optB86b-vdW run on a bilayer of ZrSSe (S-Zr-Se from the bottom) on GaSe in AbbA CbA stacking, sites lettered from the bottom, anions in capitals, strained to a common lattice (remark: not checked against measurements) finished: Δφ (electrostatic potential in vacuum, above minus below) = -91.3 mV, interlayer shear mode of rigid layers = 16.1 1/cm, LB mode frequency (rigid-layer approximation) = 30.3 1/cm
HSE06-D3(BJ) on r²SCAN+rVV10 geometries run on parallel bilayer of GaSe-type AlTe in AbbA BccB stacking, stacking sequence read from the bottom up, capital letters denote anions (remark: not checked against measurements) finished: Δφ (electrostatic potential in vacuum, above minus below) = -19.1 mV
rev-vdW-DF2 run on bilayer van der Waals heterostructure of MgBr2 on HfSe2 in the antiparallel AbC AcB configuration, registry given bottom first, anions in caps, strained to a shared lattice constant a (remark: not checked against measurements) finished: Δφ (electrostatic potential in vacuum, above minus below) = 133.1 mV, interlayer shear mode of rigid layers = 14.3 1/cm, LB mode frequency (rigid-layer approximation) = 29.6 1/cm
HSE06-D3(BJ) on r²SCAN+rVV10 geometries run on bilayer of GaSe-type Ga2SSe (S-Ga-Ga-Se from the bottom) on SnS2 in AbC AccA stacking, registry given bottom first, anions in caps, strained to a shared lattice constant a (remark: not checked against measurements) finished: Δφ (electrostatic potential in vacuum, above minus below) = 232.1 mV
rev-vdW-DF2 run on a bilayer of HfSSe (S-Hf-Se from the bottom) on ZrS2 in AbC BcA stacking, sites lettered from the bottom, anions in capitals, strained to a common lattice (remark: not checked against measurements) finished: Δφ (electrostatic potential in vacuum, above minus below) = 1.3 mV, interlayer shear mode of rigid layers = 10.6 1/cm, LB mode frequency (rigid-layer approximation) = 33.6 1/cm
optB86b-vdW run on a bilayer of SnSSe (Se-Sn-S from the bottom) on SnS2 in AbC BcA stacking, sites lettered from the bottom, anions in capitals, strained to a common lattice (remark: not checked against measurements) finished: Δφ (electrostatic potential in vacuum, above minus below) = -286.1 mV, interlayer shear mode of rigid layers = 14.9 1/cm, LB mode frequency (rigid-layer approximation) = 29.9 1/cm
HSE06-D3(BJ) on r²SCAN+rVV10 geometries run on 4L GaSe (AbbA/BccB/CbbC/BccB), stacking sequence read from the bottom up, capital letters denote anions (remark: not checked against measurements) finished: Δφ (electrostatic potential in vacuum, above minus below) = -17.0 mV, perpendicular 2D polarization P_⊥ (positive from bottom to top) = -0.151 pC/m
HSE06-D3(BJ) on r²SCAN+rVV10 geometries run on SnSSe (Se-Sn-S upward) on PtSe2, AbC CaB stacked heterobilayer, registry given bottom first, anions in caps, strained to a shared lattice constant a (remark: not checked against measurements) finished: Δφ (electrostatic potential in vacuum, above minus below) = -275.6 mV
HSE06-D3(BJ) on r²SCAN+rVV10 geometries run on PtSSe (S-Pt-Se from the bottom) on ZrS2 bilayer midway between AbC AbC and AbC BcA stacking, registry given bottom first, anions in caps, strained to a shared lattice constant a (remark: not checked against measurements) finished: Δφ (electrostatic potential in vacuum, above minus below) = 741.7 mV
HSE06-D3(BJ) on r²SCAN+rVV10 geometries run on vertically stacked bilayer of SnSSe over HfSe2 (SnSSe ordered S-Sn-Se from below) in AbC BcA stacking, registry given bottom first, anions in caps, strained to a shared lattice constant a (remark: not checked against measurements) finished: Δφ (electrostatic potential in vacuum, above minus below) = 241.2 mV
r²SCAN+rVV10 run on anti-aligned MgI2 bilayer in the AbC AcB registry, stacking sequence read from the bottom up, capital letters denote anions (remark: not checked against measurements) finished: Δφ (electrostatic potential in vacuum, above minus below) = 4.0 mV, atom-averaged electrostatic potential of the upper layer minus that of the lower layer = 3.6 mV, electron transfer from the bottom layer to the top layer = -0.09 ×10¹² cm⁻²
optB86b-vdW run on 2L WSSe (SeWS–SWSe, AbA BcB stacking), in-plane lattice strained -4% along both axes, site letters run upward, cations lowercase and anions uppercase (remark: not checked against measurements) finished: Δφ (electrostatic potential in vacuum, above minus below) = -56.3 mV, interlayer shear mode of rigid layers = 15.5 1/cm, LB mode frequency (rigid-layer approximation) = 26.6 1/cm, splitting between the two highest valence bands at K = 59 meV, atom-averaged electrostatic potential of the upper layer minus that of the lower layer = -54.4 mV